| formula | system | theory | remark | result |
|---|---|---|---|---|
| Ga_Si near the Si3N4/GaN polar-face interfaces | 5.6 Å into the amorphous Si3N4 from interface 1, the Ga face, (0001), of GaN against Si3N4, at a site bonded to 4 N | TASK | one site in one model; a metastable level in HSE06; the glass itself may hold the carrier; the same calculation in HSE06 missed its lab check | energy of the 0/-1 transition level relative to the valence-band edge of GaN 0.99 eV |
| Ga vacancy near the interface of SiO2 on the polar faces of GaN | 1.2 Å into the GaN from interface 2, the N face, (000-1), of GaN against SiO2, at a site bonded to 4 N | HSE06 hybrid DFT | one site in one model; one charge is only metastable; includes a wider rearrangement of the stack; not converged with the cell's size; this method missed its lab check | energy of the +4/+3 transition level relative to the valence-band edge of GaN -0.49 eV; energy from the +4/+3 defect transition level up to the GaN CBM 3.70 eV; +4/+3 trap level above the valence band edge of amorphous SiO2 0.57 eV; (+4/+3) charge transition level below the CBM of amorphous SiO2 6.90 eV |
| interstitial H near the interface of Al2SiO5 on GaN(0001) | 5.0 Å into the amorphous Al2SiO5 from interface 1, the Ga face, (0001), of GaN against Al2SiO5, bonded to 1 O at charge +1, bonded to 1 Si at charge -1 | HISS | one site in one model; one charge is only metastable; the H stays a proton, with its electrons on the stack's own atoms; the same calculation in HSE06 missed its lab check | energy of the +1/0 transition level relative to the valence-band edge of GaN 5.97 eV |